{"formula": "clean p(2×2)-reconstructed Si(100) surface with asymmetric dimers", "case": "band of the Mo-O stretch of O bonded to Mo (one mode per cell) at the reacting site after the step MoO2Cl2 → MoO2Cl* + Cl*, 1.2 nm² cell", "xc": "r2SCAN+rVV10", "remark": "the product may have lower forms", "ν̃_harm [1/cm]": 1026}